With harmonic transition-state theory on r2SCAN+rVV10//rev-vdW-DF2, we obtain for OOH(a) → O2(a) + H(a) on the Rh(111) facet (remark: the same calculation in rev-vdW-DF2 missed its lab check on barriers; a bond is so stretched that an adsorbate may be little more than its pieces; the barrier may be far too high, as the path may not begin at the reactant's lowest pose; only an estimate, as no saddle converged; the slab's lower magnetic state isn't used) a log10(kf/s⁻¹) at 200 °C of 9.7, a log10(kf/s⁻¹) at 300 °C of 9.9 and a log10(kf/s⁻¹) at 400 °C of 10.0.
With harmonic transition-state theory on rev-vdW-DF2, we obtain for the reaction N2* → 2 N* on Si-terminated tetragonal MoSi2(112) precovered with 16.9 Si per nm² (surface cell area 1.24 nm²) (remark: this method missed its lab check on clean surfaces' barriers; the surface itself rearranges; the layer rearranges into a lower form than its reference; the layer has a lower arrangement that the search missed; counts from the reactant's rearranged layer) a log10(kf/s⁻¹) at 200 °C of 3.3, a log10(kf/s⁻¹) at 300 °C of 4.3, a log10(kf/s⁻¹) at 400 °C of 5.0 and a common logarithm of the rate constant of the back reaction in s⁻¹ per site, at 300 °C and unit coverages of -3.8.
Calculations on NH2NH(a) → NH2N(a) + H(a) on the Ru(10-11) facet with harmonic transition-state theory on r2SCAN+rVV10//rev-vdW-DF2 (remark: the same calculation in rev-vdW-DF2 missed its lab check on barriers) yield a log10(kf/s⁻¹) at 200 °C of 1.5, a log10(kf/s⁻¹) at 300 °C of 3.7, a log10(kf/s⁻¹) at 400 °C of 5.3 and a common logarithm of the rate constant of the back reaction in s⁻¹ per site, at 300 °C and unit coverages of -0.2.
With harmonic transition-state theory on r2SCAN+rVV10//rev-vdW-DF2, we obtain for the surface reaction C2H5* + O* ⟶ CH3CH* + OH* on the Mo(110) slab (remark: the same calculation in rev-vdW-DF2 missed its lab check on barriers) a 200 °C forward rate constant per site at unit coverages, log10(k/s⁻¹) of -0.8, a 300 °C forward rate constant per site at unit coverages, log10(k/s⁻¹) of 1.6, a 400 °C forward rate constant per site at unit coverages, log10(k/s⁻¹) of 3.3 and a common logarithm of the rate constant of the back reaction in s⁻¹ per site, at 300 °C and unit coverages of 8.1.
Calculations on Ta(CH3)2NCl2_ad → Ta(CH3)2Cl2_ad + N_ad on TaN(10-11) (ε phase, N termination) with harmonic transition-state theory on r2SCAN+rVV10//rev-vdW-DF2 (remark: the same calculation in rev-vdW-DF2 missed its lab check on barriers; a lower path, on which other bonds change too, may exist; the barrier may be too low, as DFT didn't follow the whole path) yield a log10(kf/s⁻¹) at 200 °C of -5.1, a log10(kf/s⁻¹) at 300 °C of -2.0, a log10(kf/s⁻¹) at 400 °C of 0.2 and a common logarithm of the rate constant of the back reaction in s⁻¹ per site, at 300 °C and unit coverages of 2.2.
Calculations on the reaction cyclo[C(CHC)CHCHCHCH]* → cyclo[C(CHC)CCHCHCH]* + H* on Ir(111) with harmonic transition-state theory on optB88-vdW//rev-vdW-DF2 (remark: the same calculation in rev-vdW-DF2 missed its lab check on barriers) yield a log10(kf/s⁻¹) at 200 °C of 1.5, a log10(kf/s⁻¹) at 300 °C of 3.6, a log10(kf/s⁻¹) at 400 °C of 5.0 and a common logarithm of the rate constant of the back reaction in s⁻¹ per site, at 300 °C and unit coverages of 7.7.
With harmonic transition-state theory on rev-vdW-DF2, we obtain for the reaction CH2CHC* → CHCHC* + H* on Si-terminated Mo3Si(110) (remark: this method missed its lab check on barriers) a log10(kf/s⁻¹) at 200 °C of 5.9, a log10(kf/s⁻¹) at 300 °C of 7.1, a log10(kf/s⁻¹) at 400 °C of 8.0 and a common logarithm of the rate constant of the back reaction in s⁻¹ per site, at 300 °C and unit coverages of 7.6.
With harmonic transition-state theory on rev-vdW-DF2, we obtain for the Hf(NH3)Cl4*-to-Hf(HCl)(NH2)Cl3* step over the Hf/N-terminated HfN(100) facet (remark: this method missed its lab check on barriers; the program warned about an electronic state) a log10(kf/s⁻¹) at 200 °C of -3.4, a log10(kf/s⁻¹) at 300 °C of -0.6, a log10(kf/s⁻¹) at 400 °C of 1.3 and a log10 of the reverse rate coefficient in s⁻¹ at 300 °C of 11.5.
Calculations on the reaction SiH3CH2CHCH2* → CH2CHCH2* + SiH3* on Si-terminated IrSi(011) (axes b < a < c) with harmonic transition-state theory on r2SCAN+rVV10//rev-vdW-DF2 (remark: the same calculation in rev-vdW-DF2 missed its lab check on barriers; a pose with a barely broken bond is lower; it probably has a faster way to split) yield a log10(kf/s⁻¹) at 200 °C of -0.4, a log10(kf/s⁻¹) at 300 °C of 1.9 and a log10(kf/s⁻¹) at 400 °C of 3.5.